Simulation summary

Within DFT-HSE06, NaBiZr2O6 (R3) (remark: doubtful: two programs disagree under PBEsol) is found to have a unit-cell edge length c of 14.42 Å.
La2AsTe (R-3m) (+0.5% biaxial strain parallel to (11-20)) was studied in DFT-r2SCAN, where its unit-cell edge length c equals 22.50 Å, its theoretical density equals 6.202 g/cm^3, its mean NN distance equals 3.120 Å, its shortest As–neighbor distance in the first coordination shell equals 3.059 Å, its d_max from As to its first coordination shell equals 3.073 Å and its lattice strain perpendicular to the (11-20) planes equals -0.363 %.